First-principles data

titanium orthosilicate (TiSiO4) [F-43m, No. 216] / rigid-ion Morse (force field) / minimum optical phonon frequency ω_min at the Γ point (imaginary modes negative): 80.53 cm^-1
Cd2GeSiO6 [R3], +2.4% uniaxial strain along [0001] / DFT-PBEsol / minimum optical phonon frequency ω_min at the Γ point (imaginary modes negative): 105.7 cm^-1 / mean electronic dielectric constant ε∞: 4.518 / directionally averaged long-wavelength refractive index: 2.126 / optical anisotropy Δn (ne − no): 0.093
fluorite-type cobalt disilicide, [111] axis strained uniaxially by +1% / DFT-PBE / minimum optical phonon frequency ω_min at the Γ point (imaginary modes negative): 317.7 cm^-1
LiAgB2C2 [Imm2] / PET-OMAD-S (machine-learned potential) / minimum optical phonon frequency ω_min at the Γ point (imaginary modes negative): -115.7 cm^-1
FeSi-type RuSi [P213] / DFT-PBE / minimum optical phonon frequency ω_min at the Γ point (imaginary modes negative): 157.8 cm^-1
ordered ZnTa0.5Nb1.5Ge2Sb [I4mm, No. 107] / SevenNet-l3i5 (machine-learned potential) / minimum optical phonon frequency ω_min at the Γ point (imaginary modes negative): 40.20 cm^-1
NiAs-type chromium monoantimonide / PET-OMat-S (machine-learned potential) / minimum optical phonon frequency ω_min at the Γ point (imaginary modes negative): 130.8 cm^-1
YInAl2N4 [P2/m, No. 10] / PET-OMAD-S (machine-learned potential) / minimum optical phonon frequency ω_min at the Γ point (imaginary modes negative): 116.8 cm^-1